Calculated properties

Cs$_2$SnTe$_5$ (No. 140) | HSE06 | theoretical band gap: 1.3 eV